First-principles data

RPBE + defect scattering theory gives a chlorine-on-calcium substitution in cubic Al₂Ca in Fd3̄m, no. 227 (remark: not checked against measurements) a specific residual resistivity (dilute limit) of 15.7 μΩ cm per at.%.
rev-vdW-DF2 predicts that the reaction CCH2CH2CCCH2CHC* + O* → CCH2CH2CCCHCHC* + OH* on Ru(0001) (remark: this method missed its lab check) has an activation energy relative to the separately adsorbed reactants of 1.58 eV.
r2SCAN+rVV10 predicts that one HF molecule in a-SiCN:H (39 at.% H, Si₃₆N₂₂C₂₈H₅₄) (energetically preferred site in one glass model, centered 1.89 Å from the nearest atom of the unperturbed network, closest approach H–N at 1.34 Å) (remark: not checked against measurements; the glass is a bond-switching model; for the intact gas, which may also react with the glass) has an E_sol (vs. free gas, < 0 if bound) of -0.74 eV and a zero-point energy (ZPE) contribution to the energy of solution of 0.02 eV.
r2SCAN+rVV10//PBE0-D3(BJ) gives the gas-phase reaction CH2CHOH → C2H2 + H2O (remark: not checked against measurements) an enthalpy of reaction at 298 K of 143.9 kJ mol⁻¹.
r2SCAN+rVV10 gives a freestanding HfO₂ membrane with (010) faces and 2 cation layers, derived from the polar oIII polymorph (Pca2_1) (unpassivated film, lattice optimized in the film plane, pre-relaxation areas, c is the polar axis) (remark: not checked against measurements; the film left that phase as it relaxed, and what it became depends on the search) a bond length averaged over cation layer 1 as counted from each of the two surfaces of 2.067 angstrom.
optB88-vdW//rev-vdW-DF2 predicts that the dissociation of adsorbed SiH₃Cl into adsorbed SiH₂Cl and H on Ni/Si-terminated NiSi(010) (b < a < c setting) (remark: the same calculation in rev-vdW-DF2 missed its lab check) has an energy barrier for the surface reaction from the adsorbed initial state of 0.12 eV and an Ea,app (from the gas-phase reactant) of -0.73 eV.
r2SCAN + a Boltzmann size-effect model gives tetragonal Ru₂Al₃ in I4/mmm, no. 139 ((001)-oriented single crystal, current direction [100], completely diffuse boundary scattering at the surfaces) (remark: not checked against measurements; its bulk resistivity comes from a calculation that missed its lab check) a line resistivity at 295 K (5 nm CD, aspect ratio 1) of 20.6 μΩ-cm, a line resistivity at 295 K (10 nm CD, aspect ratio 1) of 13.6 μΩ-cm and a line resistivity at 295 K (20 nm CD, aspect ratio 1) of 9.91 μΩ-cm.
transition-state theory with Eckart tunneling on ωB97M-V//ωB97X-D3(BJ) predicts that the homogeneous gas-phase silylation step SiBr₄ + Si₂H₆ → SiH₃SiBr₃ + SiH₃Br (remark: not checked against measurements) has a log₁₀[k∞(100 °C)/(cm³ molec⁻¹ s⁻¹)] of -50.2, a log₁₀[k∞(200 °C)/(cm³ molec⁻¹ s⁻¹)] of -42.6, a log₁₀[k∞(300 °C)/(cm³ molec⁻¹ s⁻¹)] of -37.5 and a log₁₀[k∞(400 °C)/(cm³ molec⁻¹ s⁻¹)] of -34.0.
HISS predicts that an O dangling bond (backed by one Ge) with added H near the interface of GeO2 on Ge(001) (model 2) (4.3 Å into the amorphous GeO2 from interface 2) (remark: one site in one model; a lower structure may be missing; includes a wider rearrangement of the stack; not checked against measurements) has a passivation energy relative to H₂ molecules (negative if exothermic) with the Fermi level at Ge midgap of -1.99 eV.
LAK on r2SCAN geometries gives an O atom (bonded to 1 In, 1 Ga and 1 Zn; 3.21 Å from the defect) at an O vacancy holding one H (charge -1; as H on metal; the missing O was bonded to 3 In and 1 Ga; nearest metals Ga at 1.5 Å, Zn at 1.9 Å, Ga at 2.2 Å, Zn at 3.2 Å and Ga at 3.3 Å) in amorphous form of InGaZnO₄ (remark: such values missed their lab check; a learned potential made the glass; metals trap two of the electrons, and in HSE06 such forms are almost never as stable as charge +1; the sign means little, as η is near 1) a ¹⁷O NMR quadrupolar coupling parameter C_Q of -5.01 MHz.
r2SCAN ΔSCF gives an O atom (neighbours Ga at 1.92 Å (which has 4 O), In at 2.15 Å (6 O), In at 2.36 Å (6 O), In at 2.39 Å (6 O); 2.35 Å from the defect) at interstitial H (charge -1; as H on metal; nearest metals Ga at 1.5 Å, Ga at 2.5 Å, In at 2.6 Å, In at 3.0 Å and In at 3.1 Å) in amorphous 2:2:1 indium-gallium-zinc oxide (remark: not checked against measurements; a learned potential made the glass; usually not the lowest form at this charge; includes a lasting rearrangement of the glass; without the cell's charged background, about 0.2 eV higher per unit of positive charge) an O 1s XPS binding energy shift vs. the mean over O atoms in the defect-free film of -0.23 eV.
rev-vdW-DF2 predicts that the dissociation of adsorbed BH₂Cl into adsorbed BHCl and H on W(110) has a dTS(B-H), breaking bond of 2.11 angstrom, a modulus of the imaginary harmonic frequency of the transition structure on a rigid slab of 565 1/cm, a q_ads(TS), net Bader charge of -0.95 e and a ZPE correction to the forward barrier of -0.12 eV.
ωB97M-V//ωB97X-D3(BJ) gives the gas-phase dissociation HNEt2⁺ → CH3CH2NHCH2CH2 + H⁺ (parent molecule: diethylamine) (remark: not checked against measurements) a D(0 K) of 9.81 eV.
scalar-relativistic LDA gives the isolated neutral He–Ni diatomic system (lowest-energy electronic solution found, head-on encounter, energy as ECM) (remark: not checked against measurements) a turning-point distance for a collision energy of 1000 eV of 0.2211 angstrom and a turning-point distance for a collision energy of 3000 eV of 0.1217 angstrom.
TASK gives interstitial H near the interfaces of HfO₂ on an interfacial SiO₂ layer on Si(110) (2.3 Å into the amorphous HfO2 from interface 3, the second interface of SiO2 with HfO2, bonded to 1 O at charge +1, bonded to 3 Hf at charge -1) (remark: one site in one model; one charge is only metastable; its depth differs with its charge; the same calculation in HSE06 missed its lab check) a thermodynamic charge-state transition energy (+1/0) from the top of the silicon valence band of 2.73 eV.
scalar-relativistic r2SCAN gives an isolated pair of neutral N and Pb atoms (lowest electronic state found, classical scattering by the repulsive part of the potential, by centre-of-mass energy) (remark: not checked against measurements) a σm at 100 eV of 3.19 Å², a σm at 300 eV of 1.90 Å², a σm at 1000 eV of 0.960 Å² and a σm at 3000 eV of 0.454 Å².
B2GP-PLYP-D3(BJ)//ωB97X-D3(BJ) predicts that the gas-phase DEA reaction RhH(PF₃)₂ + e⁻ → Rh(PF₃)₂⁻ + H (remark: not checked against measurements) has a thermodynamic threshold (T = 0 K) of -0.12 eV.
PBEsol on r2SCAN geometries predicts that Al on N's site (in the electrode's outer plane that the polarization points towards; nearest its centre are Al at 0.0 Å, O at 1.9 Å and N at 1.9 Å) in a stack of orthorhombic Hf0.5Zr0.5O2 between TiN(111) electrodes with 5.6 more O per nm² (remark: atoms' shifts narrowly missed their lab check; one small model of the interface; the oxide has a head-to-head domain wall; includes a wider rearrangement of the stack; atoms move off their sites) has an initial-state shift in the 1s binding energy of one oxygen atom caused by the defect centered 1.9 Å away of 0.10 eV, an initial-state shift in the 1s binding energy of one nitrogen atom caused by the defect centered 1.9 Å away of -0.26 eV, an initial-state shift in the 1s binding energy of one nitrogen atom caused by the defect centered 2.0 Å away of -0.18 eV, an initial-state shift in the 1s binding energy of one oxygen atom caused by the defect centered 2.1 Å away of 0.48 eV, an initial-state shift in the 1s binding energy of one oxygen atom caused by the defect centered 2.7 Å away of -0.25 eV and an initial-state Ti 2p core-level shift (CLS) in binding energy due to the defect for a single atom at 2.8 Å from its centre (lower in value of 2 inequivalent sites there) of -0.41 eV.
PBE0-D3(BJ)/SMD//B3LYP-D4 predicts that the formation of Si(OSiH₃)₃(OP(O)(OH)₂) and CH₄ from Si(CH₃)(OSiH₃)₃ and H₃PO₄ in water (un-ionized molecules at 1 M in pure water, without explicit solvation) (remark: checked against only a few measurements) has a free energy of reaction ΔGr (T = 25 °C) of -82.3 kJ mol⁻¹.
DFT-r2SCAN gives B on Al's site next to a vacancy of Al in wurtzite AlN in P63mc (charge -3, atom: N with 1 B at 1.50 Å and 2 Al at 1.84 to 1.85 Å, 1.5 Å from the defect) a N Bader charge q (ground state) of -2.29 e and a shift in the QTAIM atomic charge of N from its value in the defect-free crystal of 0.11 e.
ωB97M-V//ωB97X-D3(BJ) predicts that the gas-phase dissociative ionization e⁻ + Mo(NtBu)2F2 → Mo(NtBu)F2⁺ + NtBu + 2 e⁻ (remark: not checked against measurements; the double hybrid and the other functionals disagree) has a thermodynamic threshold (T = 0 K) of 12.27 eV.
DFT-HSE06 predicts that I on Se's site in free-standing monolayer InSe (remark: depends on the cell's size; such values missed their lab check) has an acceptor ionization energy (0/−) of 1.99 eV, an acceptor level (0/−) below Ec of 0.28 eV and a vacuum-referenced (0/-1) charge transition level of -4.45 eV.
ωB97M-V/SMD//B3LYP-D4 gives the aqueous Si(CH₃)(OH)₂-NHSiH₃ + H₃PO₄ reaction (Si–N cleavage, SiCN cluster model) (microsolvated by 3 extra waters, 1 mol/L etchant, associative route) (remark: this method missed its lab check) an Eel(reactant complex) − Eel(separated reactants) of -58.2 kJ mol⁻¹, an electronic energy change from the separated reactants to the first transition state (forming the Si-O bond) of -34.2 kJ mol⁻¹, an electronic energy ΔE of the addition intermediate referenced to the free reactants of -69.6 kJ mol⁻¹, an electronic energy of the second transition state (Si–N bond breaking) with respect to the isolated reactants of -60.5 kJ mol⁻¹ and an electronic energy of the product complex relative to the isolated reactants of -116.6 kJ mol⁻¹.
r2SCAN-D4/SMD//B3LYP-D4 with no outer waters gives [SbF(OH)₃]⁻ + HF = [SbF₂(OH)₂]⁻ + H₂O (aqueous) (remark: not checked against measurements, and ωB97M-V/SMD's mean absolute error on binding constants is 8.1 log units) a logarithmic equilibrium constant log K at 25 °C of 10.2.